{"formula": "Ti8Cr", "sg": "I4/mmm, No. 139", "xc": "r2SCAN meta-GGA", "lattice constant a [Å]": 9.751, "lattice constant c [Å]": 3.133, "density [g/cm³]": 4.850, "mean distance to the nearest neighbour [Å]": 2.675}
{"formula": "ScAlPAs", "sg": "Cm, No. 8", "xc": "HSE06 hybrid DFT", "calculated band gap [eV]": 0.74}
{"formula": "CsGeO6Br", "sg": "P312, No. 149", "xc": "DFT (PBEsol)", "bulk modulus [GPa]": 60}
{"formula": "Hf2InN", "sg": "R-3m, No. 166", "xc": "r2SCAN meta-GGA", "remark": "doubtful", "mean Fermi velocity [10⁵ m/s]": 4.847}
{"formula": "Ge2ZnS2Te", "sg": "P-3m1", "xc": "r2SCAN meta-GGA", "density [g/cm³]": 5.385, "mean distance to the nearest neighbour [Å]": 2.703, "lattice constant a [Å]": 3.895, "lattice constant c [Å]": 9.445, "mean distance from the Zn site to its 6 nearest neighbours [Å]": 2.623}
{"formula": "Nb3MoRu2", "sg": "P4/mmm, No. 123", "xc": "DFT-LDA", "remark": "doubtful: it includes the strain energy of another functional's geometry", "formation energy [eV/atom]": -0.17}
{"formula": "PbHg2SSe2", "sg": "Cmc21", "xc": "DFT (PBEsol)", "volume [Å³/atom]": 30.5}
{"formula": "RhGa2", "sg": "Fm-3m, No. 225", "xc": "r2SCAN meta-GGA", "volume [Å³/atom]": 16.7}